Task: estimate the DFT (PBEsol) result for intermetallic Ba2ZnAl (Imm2) (-2.25% (100) biaxial strain).
Answer: average in-plane normal stress (+ tensile, − compressive) -1.564 GPa